compound; space group; system; theory; remark; result
VTaC₂; P4mm; neutral Ta-on-vanadium antisite defect (Ta_{V}) (site 3 of 3), 48-atom cell, chemical potentials of the pure elements; HSE06; doubtful: it includes the strain energy of another functional's geometry; defect formation energy -0.60 eV
Ti₃Ni₂Si₄; C2/m; -; PBEsol; without LO-TO splitting; top optical phonon 490 cm-1